Simulation summary

crystal; symmetry; system; functional; remark; result
ScAg8Zn2; -; (110) film, about 8 Å thick (on the ordered crystal's own axes); rev-vdW-DF2; -; density of states within about 0.2 eV of the Fermi energy 0.448 states/eV per atom
GaHfSc2; #123; -; r2SCAN+SOC; -; density of states within about 0.2 eV of the Fermi energy 0.885 states/eV per atom
Cu2La; #141; -; r2SCAN+SOC; -; density of states within about 0.2 eV of the Fermi energy 0.622 states/eV per atom
CoRhHfSc(110) slab; #216; 11.2 Å thick; hybrid DFT (HSE06); -; "density of states within about 0.2 eV of the Fermi energy 0.416 states/eV per atom; degree of spin polarisation around EF 12.00 %; maximum site-projected spin moment 1.738 μ_B"
Cr3C2; Cmcm; (110) surface, 5.3 Å film; DFT (r2SCAN); -; density of states within about 0.2 eV of the Fermi energy 0.713 states/eV per atom
GaLa2Te(001) slab; #63; 13.1 Å thick; mBEEF; -; density of states within about 0.2 eV of the Fermi energy 0.804 states/eV per atom
TiNbMoCo; Imm2; (100) surface, 9.6 Å film; hybrid DFT (HSE06); -; density of states within about 0.2 eV of the Fermi energy 0.628 states/eV per atom
Ti4Nb2Mo; -; (001) film, about 12 Å thick ({11-20} on the underlying hexagonal axes), with Cr for the outermost Nb; DFT-PBEsol; -; density of states within about 0.2 eV of the Fermi energy 1.440 states/eV per atom
RuNb2; -; (001)-oriented film, thickness ≈ 10 Å; DFT (r2SCAN); -; density of states within about 0.2 eV of the Fermi energy 1.490 states/eV per atom
Heusler HfNi2Al; Fm-3m; -; HSE12s+SOC; -; "density of states within about 0.2 eV of the Fermi energy 0.503 states/eV per atom; ⟨vF⟩ 4.723 10⁵ m/s"
Ta6Fe7; R-3m; (10-11) surface, 8.2 Å film; DFT (r2SCAN); -; "density of states within about 0.2 eV of the Fermi energy 0.920 states/eV per atom; degree of spin polarisation around EF -3.51 %; maximum site-projected spin moment 3.059 μ_B"
L12 PdCo3; -; -; DFT-PBEsol; -; "density of states within about 0.2 eV of the Fermi energy 1.131 states/eV per atom; ⟨vF⟩ 2.953 10⁵ m/s; degree of spin polarisation around EF -75.66 %; G_Hill 109.2 GPa; isotropic Young's modulus in the Voigt–Reuss–Hill (VRH) scheme 280.4 GPa; elastic constant C11 306.9 GPa"
ZnAgPtSc; -; (110)-oriented film, thickness ~9 Å, Au replacing the outermost Ag atoms; DFT-PBEsol; doubtful; density of states within about 0.2 eV of the Fermi energy 0.480 states/eV per atom
NaCl-type indium(III) arsenide(110) slab; -; 12.0 Å thick; DFT-PBEsol; -; density of states within about 0.2 eV of the Fermi energy 0.561 states/eV per atom
ZnRuBaP; #129; -; DFT (r2SCAN); -; density of states within about 0.2 eV of the Fermi energy 0.422 states/eV per atom
SnTi2; -; (10-10)-oriented film, thickness ~8 Å, Ga replacing the outermost Sn atoms; PBEsol+SOC; -; "density of states within about 0.2 eV of the Fermi energy 1.266 states/eV per atom; maximum site-projected spin moment 0.436 μ_B; maximum absolute site-resolved orbital moment m_orb 0.009 μ_B"
Cr3N2; R-3c; (0001) surface, 7.1 Å film; DFT (r2SCAN); -; density of states within about 0.2 eV of the Fermi energy 0.909 states/eV per atom
Pd4P(110) slab; #88; 3.6 Å thick; DFT-PBEsol; -; density of states within about 0.2 eV of the Fermi energy 0.592 states/eV per atom
Hf4GePN2(11-20) slab; #187; 8.2 Å thick; DFT-PBEsol; -; density of states within about 0.2 eV of the Fermi energy 0.474 states/eV per atom
In5Au3Sb(010) slab; #44; 7.0 Å thick; DFT-PBEsol; -; density of states within about 0.2 eV of the Fermi energy 0.416 states/eV per atom
Co2Fe5(10-11) slab; #166; 10.1 Å thick; vdW-DF2; -; "density of states within about 0.2 eV of the Fermi energy 0.918 states/eV per atom; degree of spin polarisation around EF -20.66 %; maximum site-projected spin moment 2.779 μ_B"
Ta2TiC2(110) slab; #15; 17.7 Å thick; DFT-PBEsol; -; density of states within about 0.2 eV of the Fermi energy 0.507 states/eV per atom
MoNi8; I4/mmm; (100) surface, 11.2 Å film; AM05; doubtful: the cells may be in different spin or electronic states, so their differences needn't come from the stated change; density of states within about 0.2 eV of the Fermi energy 1.680 states/eV per atom
Zn5Hf4Sc; #123; -; DFT (r2SCAN); -; density of states within about 0.2 eV of the Fermi energy 0.475 states/eV per atom
WTa(311) slab; #227; 7.7 Å thick; r2SCAN+rVV10; -; density of states within about 0.2 eV of the Fermi energy 0.932 states/eV per atom
TaHf2C2N(11-20) slab; #156; 8.0 Å thick; optB88-vdW; -; density of states within about 0.2 eV of the Fermi energy 0.423 states/eV per atom
ZnPd6Si; #139; -; HSE03; -; density of states within about 0.2 eV of the Fermi energy 0.359 states/eV per atom
PdNiCu2; R-3m; (11-20) surface, 5.2 Å film; AM05; -; "density of states within about 0.2 eV of the Fermi energy 1.061 states/eV per atom; degree of spin polarisation around EF -61.52 %; maximum site-projected spin moment 0.577 μ_B"
Ra2SrPtO6; Fm-3m; -; hybrid DFT (HSE06); -; density of states within about 0.2 eV of the Fermi energy 0.957 states/eV per atom
RuLa2Si(11-20) slab; #160; 10.4 Å thick; optB88-vdW; -; density of states within about 0.2 eV of the Fermi energy 0.997 states/eV per atom
zirconium monogermanide(010) slab; #63; 5.0 Å thick; hybrid DFT (HSE06); -; density of states within about 0.2 eV of the Fermi energy 0.371 states/eV per atom
GaRh2Sc4(0001) slab; #166; 21.8 Å thick; HISS; -; density of states within about 0.2 eV of the Fermi energy 0.347 states/eV per atom